Q: What does HISS give for a regular Ge-Ge bond near the interface of GeO2 on Ge(001) (model 2) (0.0 Å into the Ge from interface 1, total charge +1, reaction: Ge-H-Ge → Ge-Ge + H on a nearby anion) (remark: one path at one site in one model; not checked against measurements)?
A: The barrier for the forward reaction is 1.65 eV.

Task: estimate the r2SCAN result for an O atom (bonded to 4 Zn; 2.70 Å from the defect) at interstitial H (charge -1; as H on metal; nearest metals Zn at 1.7 Å, Zn at 1.7 Å, Zn at 3.1 Å, Zn at 3.1 Å and Zn at 3.3 Å) in amorphous In-Ga-Zn-O (In:Ga:Zn = 1:3:6) (remark: not checked against measurements; a learned potential made the glass; usually not the lowest form at this charge; without the cell's charged background, about 0.2 eV higher per unit of positive charge; with the core hole its sign may differ).
Answer: initial-state chemical shift of the O 1s binding energy from its mean in the defect-free film -0.10 eV and O 1s binding energy shift without final-state effects, relative to the same atom in the absence of the defect -0.25 eV

Task: estimate the r2SCAN result for SnO<sub>2</sub> (stannic oxide) [#136] (rutile-type structure, in tension along [110], other stresses relaxed) (remark: not checked against measurements; approximate; only a few wavevectors were tested).
Answer: soft-phonon-limited theoretical strength (true stress) 21.9 GPa and engineering strain at which the crystal first becomes unstable in tension 8.5 %

Task: estimate the DD-r²SCAN result for a tin-for-indium substitution paired with a lithium-for-zinc substitution in InGaZnO<sub>4</sub> (indium gallium zinc oxide) [#10] (with its cations ordered, on the In site with 6 O neighbours at a mean 2.19 Å, net spin 2 μB at charge +2 and 1 μB at charge +1) (remark: the pair isn't bound at some charges; such values missed their lab check).
Answer: vertical photoluminescence energy for electron capture at charge +2 2.17 eV and vertical photoionization energy for hole emission from charge state +2 1.92 eV

Q: What does r²SCAN+rVV10 give for an N atom (in C6H4N3; bonded to C and N, and to Hf of the surface) of reacted benzotriazole (split into C6H4N3 (on Hf) and H (on O)) on pristine (-111) facet of m-HfO<sub>2</sub> (coverage 0.76 per nm²) (remark: other products may be lower)?
A: The d_N-C is 1.36 angstrom, the r(N-N) is 1.37 angstrom, the N(adsorbate)-Hf(surface) bond distance is 2.27 angstrom and the height above the topmost non-hydrogen atom of the adsorbate-free surface is 0.8 angstrom.

Q: What does r2SCAN give for a carbon-for-oxygen substitution in hexagonal lanthanum(III) oxide (net spin 0 μB at charge +6 and 1 μB at charge +5, in a metastable form at charge +6) (remark: one charge is never the lowest (negative U); an unsure charge correction; other motions may carry the capture; such barriers missed their lab check, and real ones can be far lower)?
A: The Marcus activation energy for electron capture by the defect in charge state +6 is 0.03 eV.

Task: estimate the RPBE result for Ag at the Σ3 (112)[1-10] symmetric tilt grain boundary (coherent twin) in bcc W (1.36 solute atoms per nm²) (remark: the same calculation in r2SCAN missed its lab check).
Answer: energy change on moving the solute from its most stable bulk W site to the most stable segregation site (negative if bound) -0.47 eV

Q: What does r²SCAN with HSE06 band edges give for Ti on Al's site in MgAl2O4 spinel [Fd-3m] (remark: less sure for a partly filled d or f shell; the host's gap may be too narrow; this method missed its lab check)?
A: The (+1/0) level relative to the valence band maximum is 4.34 eV, the (+1/0) level's depth below the conduction band minimum is 2.85 eV, the (0/-1) level relative to the valence band maximum is 6.25 eV and the (0/-1) level's depth below the conduction band minimum is 0.94 eV.

Q: What does r²SCAN+rVV10 on rev-vdW-DF2 geometries give for an ordered monolayer of the phosphonic acid C18H39O3P (R-PO(OH)2 → RPO3H* + ½ H2, R = octadecyl) on bare CoSi2(111), ending in a Si-Co-Si trilayer (3.28 molecules per nm², 2 per cell) (remark: this kind of calculation missed its lab check; such changes were mostly too negative)?
A: The work function change upon coating is -1.33 eV.

Q: What does r²SCAN ΔSCF on r²SCAN+rVV10 geometries give for a C atom (in CH3; bonded to 3 H, and to Si of the surface) of reacted SiMe3(NHSiMe3) (split into C5H16NSi2 (on N and Si) and CH3 (on Si)) on pristine β-Si<sub>3</sub>N<sub>4</sub>(0001) (coverage 0.67 per nm²) (remark: its lab check passed, but had no case like this; the surface is metastable, as it has a lower form; other products may be lower)?
A: The E<sub>B</sub>(C 1s) (adsorbate-free surface E<sub>vac</sub> = 0, calibrated to one experimental line) is 289.01 eV.

Task: estimate the RPBE//rev-vdW-DF2 result for the reaction Ti(CH3)2Cp2(g) + (CH3)2NNH2(g) → TiN(s) + 2 CpH(g) + CH3NCH2(g) + CH3(g) + CH4(g) (remark: this method missed its lab check, putting depositions too far uphill).
Answer: reaction energy without zero-point or thermal corrections -0.78 eV, reaction free energy ΔG(T = 200 °C, p<sub>i</sub> = 1 bar for each gas) -3.33 eV, reaction free energy ΔG(T = 300 °C, p<sub>i</sub> = 1 bar for each gas) -3.79 eV and reaction free energy ΔG(T = 400 °C, p<sub>i</sub> = 1 bar for each gas) -4.24 eV

Q: What does rev-vdW-DF2 give for the band of the antisymmetric Hf-O stretch of O bonded to C and Hf (mixed with the O-C stretch of CH3 bonded to O; one mode per cell) at the reacting site before the step O-H* + O-Hf(OMe)3* → (O)2Hf(OMe)2* + MeOH (earlier: Hf(OMe)4 monomer binds at O-H and loses OMe as MeOH) on OH-terminated amorphous SiO<sub>2</sub> (4.1 OH nm⁻²) (1.5 nm² cell) (remark: such values missed their lab check in r2SCAN+rVV10; one small patch, and a learned potential made the glass; less sure, as it couples to atoms that were held)?
A: The ω<sub>harm</sub> is 488 cm^-1.

Q: What does LAK on r²SCAN geometries give for an O atom (bonded to 3 Ga at 1.84 to 1.93 Å) in amorphous GaZnO_x (Ga/Zn = 2/1) (defect-free, quenched sample 6) (remark: such values missed their lab check; a learned potential made the glass)?
A: The ¹⁷O quadrupolar coupling constant C_Q is 5.14 MHz.

Q: What does rev-vdW-DF2 give for the reaction Si2H6* → SiH3SiH2* + H* on Si-terminated tetragonal MoSi2(112) precovered with 6.5 Br per nm² (1.24 nm² cell) (remark: not checked against measurements; the surface itself rearranges; the layer rearranges into a higher form than its reference, and a lower one may exist; the layer has a lower arrangement that the search missed)?
A: The energy change of the surface reaction, each species adsorbed on its own is -0.05 eV.

Q: What does LDA give for Co substituting for Al at the Σ3 (112)[1-10] symmetric tilt grain boundary in L12 Al3Sc (0.61 solute atoms per nm²) (remark: the functionals differ on the solute's moment)?
A: The Co solute magnetic moment is 0.00 Bohr magnetons.

Task: estimate the ωB97X-D3(BJ) result for the gas-phase ligand-exchange reaction BBr<sub>3</sub> + SiH(CH<sub>3</sub>)<sub>3</sub> → BHBr<sub>2</sub> + SiBr(CH<sub>3</sub>)<sub>3</sub>.
Answer: activation entropy ΔS‡ at 298 K and 1 bar for the singlet pathway from isolated reactants -163.9 J/(mol K) and change in zero-point energy on going from the free reactants to the singlet transition state 7.6 kJ mol⁻¹